At the r²SCAN+U shifted to the HSE06 gap level, monoclinic LiNi2P3O10 in P21/m, #11 shows a refractive index in the long-wavelength limit of 1.68, an ion-clamped dielectric constant of 2.82, an index of refraction n for 589 nm light of 1.69, a Δn (long-wavelength limit) of 0.015, a birefringence Δn at 589 nm of 0.016 and a reciprocal dispersive power of 68.